With optB86b-vdW on r2SCAN geometries, we obtain for dissolved K in Mo3Al (Pm-3n) (rich limits set by the pure elements or spontaneous vacancies, ignoring other compounds) (remark: the same calculation in r2SCAN missed its lab check) an equilibrium activation energy of diffusion by Mo vacancies, from its most stable site (Mo-rich) of 5.26 eV and an equilibrium activation energy of diffusion by Mo vacancies, from its most stable site (Al-rich) of 4.96 eV.

With r2SCAN meta-GGA, we obtain for dissolved Zn in MoC (P-6m2) (rich limits set by the pure elements or spontaneous vacancies, ignoring other compounds) (remark: this method missed its lab check; this route is in doubt) an equilibrium activation energy of diffusion by Mo vacancies, from its most stable site (Mo-rich) of 8.10 eV and an equilibrium activation energy of diffusion by Mo vacancies, from its most stable site (C-rich) of 7.67 eV.

Calculations on dissolved Ga in Mo2C (Pbcn) (rich limits set by the pure elements or spontaneous vacancies, ignoring other compounds) with optB86b-vdW on r2SCAN geometries (remark: the same calculation in r2SCAN missed its lab check) yield an equilibrium activation energy of diffusion by Mo vacancies, from its most stable site (Mo-rich) of 5.24 eV and an equilibrium activation energy of diffusion by Mo vacancies, from its most stable site (C-rich) of 4.96 eV.